Calculations on the (110) surface of Rb5Cl4I [I4/mmm] (10.1 Å film) with DFT (r2SCAN) yield a computed band gap of 4.8 eV.

Calculations on Laves phase Cu₃Mg₂Si with MACE-MPA-0 (machine-learned potential) yield a volume of 15 Å³/atom.

With HSE03+SOC, we obtain for the (11-20) surface of Y2CF2 [P-3m1] (10.9 Å film) a computed band gap of 1.7 eV.

Calculations on AlV₈Ge₂ [C2/m] with DFT (r2SCAN) yield a lowest optical phonon at the zone centre (negative if imaginary) of 145.6 cm⁻¹.

With mBEEF, we obtain for InPd₂O₄ [I4₁/a] a density of states within about 0.4 eV of the Fermi level of 0.203 states/eV per atom.

Calculations on a Si dopant on an O site (Si_O) in RuO₂ [Pa3̄] (12.5% Si doping) with WC yield a density of states within about 0.4 eV of the Fermi level of 0.779 states/eV per atom.

Calculations on neutral H at an interstitial site (Hᵢ) in Zn₂Cd₃S₂Te₃ [Cm] (30 atoms/cell) with DFT (LDA) (remark: doubtful: the moment doesn't fit the electron count, so bands are partly filled on this k-mesh) yield a net spin moment of the cell of 0.778 μB and a largest spin moment on one atom of 0.363 μB.

With vdW-DF3-opt1, we obtain for Cu₂SiTe₃(100) surface [Imm2] (film thickness 6.3 Å) (remark: doubtful: it includes the strain energy of another functional's geometry) a surface energy of 0.4 J/m2.

With DFT (LDA), we obtain for Ge₂Si(100) surface [Cmc2₁] (film thickness: 11.8 Å, termination: H) an ionization energy of 4.4 eV.

With PBEsol+D3, we obtain for Al₃GaP₂As₂ [Amm2] a shear modulus (Hill average) of 42.85 GPa, a Young's modulus (Hill average) of 109.5 GPa, a Poisson's ratio (Hill average) of 0.278, a Vickers hardness (empirical estimate) of 6.471 GPa, a longitudinal speed of sound in a polycrystal of 6.292 km/s and a transverse speed of sound in a polycrystal of 3.491 km/s.

With hybrid DFT (HSE06), we obtain for a W dopant on a Mo site (W_Mo) in MoHfSi [P31m] (1 in every 9 substituted) a density of states within about 0.4 eV of the Fermi level of 0.653 states/eV per atom.

With DFT (r2SCAN), we obtain for MgAg3Ga3 [R-3] a formation energy of 0.0 eV/atom.